Simulation summary

## NbWMo intermetallic, thin (110)-oriented layer, about 8 Å thick ({10-10} on the underlying hexagonal axes), with Ta for the outermost W
LDA results
average DOS within approximately ±0.2 eV of the Fermi level: 0.978 states/eV per atom

## BaRhPt₂Ga₄ intermetallic (space group R3̄m, No. 166), (101̄0) surface, 3.7 Å film
PBEsol results
remark: doubtful
average DOS within approximately ±0.2 eV of the Fermi level: 0.632 states/eV per atom

## RuFe₂Al₃ intermetallic (space group P4/mmm, No. 123), (110) surface, 4.1 Å film
HISS results
remark: doubtful: the cells may be in different spin or electronic states, so their differences needn't come from the stated change
average DOS within approximately ±0.2 eV of the Fermi level: 0.223 states/eV per atom
degree of spin polarisation around E_F: 18.84 %
maximum local spin moment: 3.123 Bohr magnetons

## SrAuBi₂ intermetallic (space group P4/nmm, No. 129), (100) surface, 9.5 Å film
r2SCAN results
average DOS within approximately ±0.2 eV of the Fermi level: 0.427 states/eV per atom

## Fe2IrAl3 (space group P4/mmm), (110) surface, 8.2 Å film
PBEsol results
average DOS within approximately ±0.2 eV of the Fermi level: 0.754 states/eV per atom
degree of spin polarisation around E_F: -55.32 %
maximum local spin moment: 1.998 Bohr magnetons

## Ti₂MoGe₂Si₄, thin (001)-oriented layer, about 13 Å thick (on the ordered crystal's own axes), with Ni for the outermost Si
HSEsol results
average DOS within approximately ±0.2 eV of the Fermi level: 0.567 states/eV per atom

## lanthanum gold zinc silicide La₂AuZnSi₂ (space group P6̄m2, No. 187), (112̄0) surface, 10.6 Å film
HSEsol results
average DOS within approximately ±0.2 eV of the Fermi level: 0.483 states/eV per atom

## MgZr₂Sn intermetallic (space group I4/mmm, No. 139)
PBEsol results
average DOS within approximately ±0.2 eV of the Fermi level: 0.605 states/eV per atom
average v_F: 4.242 10⁵ m/s
modulus of rigidity (Hill average): 51.14 GPa
Hill-averaged Young's modulus: 130.1 GPa
elastic constant C11: 137.1 GPa
elastic constant C12: 78.17 GPa

## SrCa₂Zn₂ intermetallic, thin (100)-oriented layer, about 9 Å thick (on the ordered crystal's own axes), with Mg for the outermost Ca
r2SCAN results
remark: doubtful
average DOS within approximately ±0.2 eV of the Fermi level: 0.714 states/eV per atom

## MgInBi intermetallic (space group Pnma, No. 62), (001) surface, 12.8 Å film
HSE06 results
average DOS within approximately ±0.2 eV of the Fermi level: 0.193 states/eV per atom

## titanium nickel silicide TiNiSi (space group P6̄2m, No. 189), (101̄0) surface, 5.2 Å film
PBEsol results
average DOS within approximately ±0.2 eV of the Fermi level: 1.213 states/eV per atom

## Nb₃Ru intermetallic (space group Cmcm, No. 63), (001) surface, 4.5 Å film
PBEsol results
average DOS within approximately ±0.2 eV of the Fermi level: 1.308 states/eV per atom

## La₃Rh₂PtSn₃ intermetallic (space group P6̄2m, No. 189)
PBEsol results
average DOS within approximately ±0.2 eV of the Fermi level: 0.587 states/eV per atom
modulus of rigidity (Hill average): 43.85 GPa
Hill-averaged Young's modulus: 115.7 GPa
elastic constant C11: 153.3 GPa
elastic constant C12: 75.24 GPa
elastic constant C13: 83.82 GPa

## Pt (space group I4/mmm, No. 139), (110) surface, 16.6 Å film
OFR2 results
average DOS within approximately ±0.2 eV of the Fermi level: 1.221 states/eV per atom

## Pu (space group Fddd, No. 70), (010) surface, 4.1 Å film
MS-B86bl results
average DOS within approximately ±0.2 eV of the Fermi level: 3.722 states/eV per atom

## LaScCu₄ intermetallic (space group P6/mmm, No. 191), (101̄0) surface, 11.0 Å film
rev-vdW-DF2 results
average DOS within approximately ±0.2 eV of the Fermi level: 0.773 states/eV per atom

## TaMo (space group I4/mmm), (110) surface, 14.4 Å film
PBEsol results
average DOS within approximately ±0.2 eV of the Fermi level: 0.908 states/eV per atom

## Ru₂Rh₃Pt₄ intermetallic (space group C2/m, No. 12)
mBEEF results
average DOS within approximately ±0.2 eV of the Fermi level: 1.164 states/eV per atom

## MgCu₂Zn₄ intermetallic (space group R3̄m, No. 166), (0001) surface, 6.2 Å film
PBEsol+D3(BJ) results
remark: doubtful
average DOS within approximately ±0.2 eV of the Fermi level: 0.384 states/eV per atom

## strontium magnesium platinum silicide SrMgPt₂Si₂ (space group P3̄m1, No. 164), (101̄0) surface, 11.0 Å film
HSE06 results
remark: doubtful
average DOS within approximately ±0.2 eV of the Fermi level: 0.377 states/eV per atom

## L21 ScNi₂Ga
PBEsol results
average DOS within approximately ±0.2 eV of the Fermi level: 0.596 states/eV per atom
average v_F: 4.753 10⁵ m/s

## CaFeIrP2 (space group I-4m2)
r2SCAN results
average DOS within approximately ±0.2 eV of the Fermi level: 0.316 states/eV per atom

## Mg₃Au₂Zn intermetallic (space group P4/mmm, No. 123), (110) surface, 11.7 Å film
LDA results
average DOS within approximately ±0.2 eV of the Fermi level: 0.333 states/eV per atom

## Zr₂CoGa intermetallic (space group P2₁/m, No. 11), (110) surface, 9.1 Å film
HSE06 results
average DOS within approximately ±0.2 eV of the Fermi level: 0.607 states/eV per atom

## IrCu intermetallic, thin (100)-oriented layer, about 11 Å thick ({111} on the underlying cubic axes), with Al for the outermost Cu
PBEsol results
average DOS within approximately ±0.2 eV of the Fermi level: 0.898 states/eV per atom

## ScPtSn intermetallic (space group P6₃mc, No. 186), (112̄0) surface, 9.0 Å film
HSE06 results
average DOS within approximately ±0.2 eV of the Fermi level: 0.453 states/eV per atom

## hafnium vanadium germanide HfVGe (space group P4/nmm, No. 129), (001) surface, 7.2 Å film
HSE06 results
average DOS within approximately ±0.2 eV of the Fermi level: 1.149 states/eV per atom

## WNi2Cu (space group P4/mmm), (110) surface, 7.5 Å film
HSE06 results
average DOS within approximately ±0.2 eV of the Fermi level: 0.365 states/eV per atom

## MoCr (space group Pm-3m), (110) surface, 12.7 Å film
HSE12s results
average DOS within approximately ±0.2 eV of the Fermi level: 0.496 states/eV per atom

## Y₆C₂NTe₃ (space group C2/m, No. 12), (010) surface, 16.9 Å film
SOGGA results
average DOS within approximately ±0.2 eV of the Fermi level: 0.348 states/eV per atom

## TaRh2Al (space group I4/mmm), (100) surface, 10.1 Å film
r2SCAN results
average DOS within approximately ±0.2 eV of the Fermi level: 0.607 states/eV per atom

## magnesium iridium antimonide Mg₂Ir₃Sb (space group P3̄m1, No. 164), (101̄0) surface, 3.8 Å film
r2SCAN results
average DOS within approximately ±0.2 eV of the Fermi level: 0.927 states/eV per atom